Crystal & Theory & Remark & Reaction barrier referenced to the separately adsorbed reactants [eV] \\
\hline
MoF6* + BH2* → MoF5* + BH2F* on Mo(111) & optB88-vdW//rev-vdW-DF2 & the same calculation in rev-vdW-DF2 missed its lab check; the path may rise further; only an estimate, as no saddle converged & 0.28 \\
surface reaction RuF5* + AlH2* ⟶ RuF4* + AlH2F* on the Al/Ru-terminated RuAl(110) slab & optB88-vdW//rev-vdW-DF2 & the same calculation in rev-vdW-DF2 missed its lab check; the saddle has no imaginary mode on a rigid slab; a lower minimum lies just before the saddle; the top lies below the separated reactants or products & -0.15 \\